compound  system  functional  remark  quadrupole coupling C_Q of ¹⁷O [MHz]
InGaZnO4 (amorphous)  O atom (bonded to 1 In, 1 Ga and 2 Zn; 3.18 Å from the defect) at an O vacancy (charge 0; the missing O was bonded to 1 In and 2 Zn; nearest metals Zn at 1.9 Å, In at 1.9 Å, Zn at 2.3 Å, Ga at 2.8 Å and Ga at 3.0 Å)  LAK on r2SCAN geometries  such values missed their lab check; a learned potential made the glass  -2.27